Calculated properties

Task: estimate the HSE06 hybrid DFT result for polar orthorhombic Hf$_{0.5}$Zr$_{0.5}$O$_2$ (space group Pca2_1) with 3.12% of the cations replaced by Lu and 3.12% by Ta (stress-free, one Hf$_{15}$Zr$_{15}$LuTaO$_{64}$ SQS, monodomain, 1 = long axis, 3 = polarization direction with fluorite as the nonpolar reference) (remark: not checked against measurements).
Answer: elastic constant C$_{11}$ 357 GPa, elastic constant C$_{22}$ 410 GPa, elastic constant C$_{33}$ 401 GPa, elastic constant C$_{23}$ 131 GPa, elastic constant C$_{13}$ 101 GPa and elastic constant C$_{12}$ 136 GPa

Task: estimate the r2SCAN+rVV10 result for Hf$_{0.5}$Zr$_{0.5}$O$_2$ (polar orthorhombic Pca2₁) doped with Ni on 6.25% of the cation sublattice and charge-balanced by vacancies on 3.12% of O sites (stress-free, one Hf$_{15}$Zr$_{15}$Ni$_2$O$_{62}$ SQS, monodomain, 1 = long axis, 3 = polarization direction with fluorite as the nonpolar reference) (remark: not checked against measurements).
Answer: elastic constant C$_{11}$ 353 GPa, elastic constant C$_{22}$ 379 GPa, elastic constant C$_{33}$ 390 GPa, elastic constant C$_{23}$ 133 GPa, elastic constant C$_{13}$ 113 GPa and elastic constant C$_{12}$ 144 GPa

Task: estimate the r2SCAN+rVV10 result for Mg/Hf co-substituted wurtzite GaN with cation-site fractions of 16.7% Mg and 16.7% Hf ((0001) growth plane, +2% biaxial strain, one quasi-random Ga$_{32}$Mg$_8$Hf$_8$N$_{48}$ simulation cell, free of domain walls) (remark: not checked against measurements).
Answer: elastic constant C$_{11}$ 267 GPa, elastic constant C$_{12}$ 114 GPa, elastic constant C$_{13}$ 106 GPa, elastic constant C$_{33}$ 206 GPa and elastic constant C$_{44}$ 87 GPa

Task: estimate the r2SCAN meta-GGA result for polar orthorhombic (Pca21) Hf0.5Zr0.5O2 with Ca on 3.12% of the cation sites and compensating vacancies on 1.56% of the O sites ((111) film at +2% biaxial strain, one quasi-random Zr16Hf15CaO63 cell, single domain, axis 1 the long one and 3 along the polarization as counted from fluorite) (remark: not checked against measurements).
Answer: elastic constant C$_{11}$ 266 GPa, elastic constant C$_{22}$ 368 GPa, elastic constant C$_{33}$ 372 GPa, elastic constant C$_{23}$ 114 GPa, elastic constant C$_{13}$ 73 GPa and elastic constant C$_{12}$ 99 GPa